Computed values

Calculations on K4Ga3BC4 (Imm2) with LDA (remark: doubtful: it includes the strain energy of another functional's geometry) yield an energy of mixing ΔE_mix (reference states: KBC and KGaC, both in space group P63/mmc) of 115.8 meV per atom.